DFT results

- Se segregated at the Σ9 (114)[1-10] symmetric tilt grain boundary in bcc Mo, one solute atom per 0.84 nm²: r2SCAN (remark: this method missed its lab check) ΔE_seg for the most stable segregation site, bulk Mo substitutional reference (negative = attractive) -1.84 eV
- cobalt at the coincidence-lattice interface of molybdenum (110) with the nitrogen-terminated (0001) face of WC-type TaN, one solute atom per 1.05 nm², matched at 15:14 surface cells, rotated by 0.4°, TaN strained by 1.4% and -0.7%: r2SCAN (remark: not checked against measurements; an idealized interface, with no sites tried inside the TaN) ΔE_seg for the most stable segregation site, bulk Mo substitutional reference (negative = attractive) -0.34 eV
- Ar at the Mo(110)/TiN(001) coincidence interface, one solute atom per 0.84 nm², matched at 12:10 surface cells, rotated by 26.2°, TiN strained by -1.9% and -4.1%: PBEsol (remark: not checked against measurements; an idealized interface, with no sites tried inside the TiN) ΔE_seg for the most stable segregation site, bulk Mo substitutional reference (negative = attractive) -3.02 eV
- Ar at the Mo(110)/bcc Ta(110) coincidence interface, one solute atom per 0.63 nm², matched at 9:8 surface cells, rotated by 19.5°, Ta strained by 1.1% and 1.1%: PBEsol (remark: not checked against measurements; an idealized interface, with no sites tried inside the Ta; an atom of the conductor has entered the other material) ΔE_seg for the most stable segregation site, bulk Mo substitutional reference (negative = attractive) -1.09 eV
- P at the coincidence interface of Mo(110) with Ti(0001), one solute atom per 1.05 nm², matched at 15:14 surface cells, rotated by 0.4°, Ti strained by 1.4% and -0.6%: RPBE (remark: not checked against measurements; an idealized interface, with no sites tried inside the Ti; the partner has distorted) ΔE_seg for the most stable segregation site, bulk Mo substitutional reference (negative = attractive) -2.43 eV
- iron at the coincidence-lattice interface of molybdenum (110) with the oxygen-terminated (0001) face of α-quartz SiO2, one solute atom per 1.19 nm², matched at 17:6 surface cells, rotated by 4.7°, SiO2 strained by -0.9% and -4.3%: r2SCAN (remark: not checked against measurements; an idealized interface, with no sites tried inside the SiO2; the partner has distorted) ΔE_seg for the most stable segregation site, bulk Mo substitutional reference (negative = attractive) -0.64 eV
- Mg at the Mo(110)/Si-terminated 3C-SiC(111) coincidence interface, substituting on the most open Mo site, one solute atom per 0.84 nm², matched at 6:5 surface cells, rotated by 19.5°, SiC strained by 2.3% and 0.2%: r2SCAN (remark: not checked against measurements; an idealized interface, with no sites tried inside the SiC) dopant or impurity segregation energy, bulk Mo substitutional site as zero (negative if trapped) -0.63 eV